DFT results

compound & system & theory & remark & E(initial) w.r.t. isolated passivated site (q = 0) + gas-phase HCl [eV] & ΔE$_{TS}$ relative to a lone neutral passivated DB and HCl gas [eV] & reaction energy ΔE$_r$ with non-interacting reactants and non-interacting products [eV] \\
\hline
•Si≡O_3 centre near the polar-face 4H-SiC/SiO$_2$ interface & 4.6 Å into the amorphous SiO2 from interface 1, the Si face, (0001), of 4H-SiC against SiO2, total charge 0, reaction: Si-H + HCl → Si-Cl + H2 & r2SCAN+rVV10 & one path at one site in one model; not checked against measurements & -0.05 & 1.48 & -0.79 \\